Within DFT (r2SCAN), a (121)-oriented surface of TaNb₆Al [Pmm2, no. 25] is found to have a surface energy γ of 2.42 J m-2.

Within r2SCAN+rVV10, a (301)-oriented surface of Rb₂CdGeTe₄ [I-42m, no. 121] is found to have a surface energy γ of 0.38 J m-2.

Within DFT (r2SCAN), a (01-15)-oriented surface of CaLa₃Rh₈ [R3m, no. 160] is found to have a surface energy γ of 1.58 J m-2.

A (110)-oriented surface of Cs₂VSe₃ [C2/m, no. 12] was studied in DFT (r2SCAN) (remark: perhaps lowered by a distortion), where its surface energy γ equals 0.18 J m-2.